Computed values

r2SCAN meta-GGA predicts that Rb2HgF5 in C2/c, monoclinic has a 46 component of the elastic stiffness tensor in Voigt notation of -3.9 GPa. r2SCAN+rVV10 gives K2CaYbSb2 in P-4m2, tetragonal an E above hull of 18 meV atom⁻¹, an atomization energy per atom of 2.92 eV atom⁻¹, a density ρ of 3.90 g/cc and a formation energy with SOC of -0.928 eV atom⁻¹. r2SCAN+rVV10 predicts that C16H14Cl2CuN4S2 in P21/c has a 44 component of the elastic stiffness tensor in Voigt notation of 4.2 GPa, a 55 component of the elastic stiffness tensor in Voigt notation of 3.8 GPa, a 66 component of the elastic stiffness tensor in Voigt notation of 5.8 GPa, a 15 component of the elastic stiffness tensor in Voigt notation of 1.4 GPa, a 25 component of the elastic stiffness tensor in Voigt notation of 3.3 GPa and a 35 component of the elastic stiffness tensor in Voigt notation of -2.1 GPa. r2SCAN+U shifted to the HSE06 gap predicts that V4O9 in C2/m, monoclinic has a refractive index at 589 nm for light polarized along b of 2.26, a refractive index n for 589 nm light polarised at 14° to the c axis of 2.27 and an index of refraction at 589 nm along a principal axis tilted 14° from a of 2.32. r2SCAN meta-GGA gives YPd2Sn2 in I4/mmm a L* of 71, a CIE a* of 5, a b* coordinate in CIELAB colour space of 6 and a C* (CIELAB color) of 8. r2SCAN meta-GGA predicts that LaMg11Pd in C2/m, monoclinic has a 44 component of the elastic stiffness tensor in Voigt notation of 44.0 GPa, a 55 component of the elastic stiffness tensor in Voigt notation of 26.6 GPa, a 66 component of the elastic stiffness tensor in Voigt notation of 18.5 GPa, a 15 component of the elastic stiffness tensor in Voigt notation of 2.1 GPa, a 25 component of the elastic stiffness tensor in Voigt notation of -6.0 GPa and a 35 component of the elastic stiffness tensor in Voigt notation of 2.0 GPa. r2SCAN+rVV10 gives Ca8SnBi5 in I-4, tetragonal a Sn 5s PDOS per atom integrated over occupied states of 1.8, an occupied Sn 5s band centre relative to E_F of -6.93 eV, a Sn 5p PDOS per atom integrated over occupied states of 3.6, an occupied Sn 5p band centre relative to E_F of -1.39 eV, a Bi 6s PDOS per atom integrated over occupied states of 1.8 and an occupied Bi 6s band centre relative to E_F of -10.13 eV. r2SCAN+U gives Tl3Ni2CoF9 in P-3m1, trigonal an E above hull of 0.0 meV atom⁻¹, a density ρ of 7.69 g/cc and a formation energy with SOC of -2.148 eV atom⁻¹. r2SCAN meta-GGA predicts that ordered Mg0.5Zn0.5Au7 in P4/mmm, tetragonal has an average interband ε₂ between 800 and 2500 nm of 20. r2SCAN+rVV10 predicts that Ni2CrTe3 in P2_1/m, monoclinic has a net magnetic moment μ of 0.00 μB/atom. r2SCAN meta-GGA predicts that BaScS2F in P4/mmm, tetragonal has an EFG tensor eigenvalue V_zz for Ba of -1.15 ×10²¹ V/m², an EFG asymmetry parameter η at the Ba site of 0.00, a Ba quadrupolar coupling constant C_Q (absolute value) of 6.59 MHz, a maximum barium nuclear quadrupole resonance (NQR) frequency of 3.29 MHz, an EFG tensor eigenvalue V_zz for Sc of -0.60 ×10²¹ V/m² and an EFG asymmetry parameter η at the Sc site of 0.00. r2SCAN meta-GGA gives YCu5Al7 in Imm2, orthorhombic a 11 component of the elastic stiffness tensor in Voigt notation of 219 GPa, a 12 component of the elastic stiffness tensor in Voigt notation of 69.6 GPa, a 13 component of the elastic stiffness tensor in Voigt notation of 55.5 GPa, a 22 component of the elastic stiffness tensor in Voigt notation of 236 GPa, a 23 component of the elastic stiffness tensor in Voigt notation of 57.5 GPa and a 33 component of the elastic stiffness tensor in Voigt notation of 257 GPa.